Simulation summary

compound, space group, case, method, volume [Å³/atom]
Cd2 Hg2 S3 Te1, Pm, -, r2SCAN, 27.9
Al1 N4 Sc3, I4/mmm, +1% biaxial strain in the (001) plane, SevenNet-l3i5 (machine-learned potential), 11.0